DFT results

olivine LiFeAsO<sub>4</sub> by r²SCAN+U -> formation energy -1.79 eV per atom
YZnGe in P63/mmc by rev-vdW-DF2 -> formation energy -0.73 eV per atom
MgNiGe2O6 in R3 by HSE06 -> formation energy -1.92 eV per atom
CaCoF6 in R-3 by r²SCAN+U -> formation energy -2.70 eV per atom
tetragonal Sc<sub>4</sub>NiRh in I422 by r2SCAN -> formation energy -0.49 eV per atom
PbSc2Te4 in C2/m by r2SCAN -> formation energy -1.15 eV per atom
tetragonal Mn<sub>3</sub>Ni<sub>9</sub>Ga<sub>4</sub> in P4/mmm by r2SCAN -> formation energy -0.35 eV per atom
tetragonal LaPdSiH in P4/nmm by r2SCAN -> formation energy -0.86 eV per atom
rhombohedral Ge<sub>5</sub>Te<sub>6</sub> in R-3m by r²SCAN+rVV10 -> formation energy -0.04 eV per atom
monoclinic Mg<sub>2</sub>Ge<sub>2</sub>As<sub>3</sub>P in C2 by r2SCAN -> formation energy -0.37 eV per atom
ScTaOs2 in Fm-3m by r2SCAN -> formation energy -0.61 eV per atom
rhombohedral Bi<sub>2</sub>Sb<sub>2</sub>Te<sub>3</sub>Se<sub>3</sub> in R3m by r²SCAN+rVV10 -> formation energy -0.29 eV per atom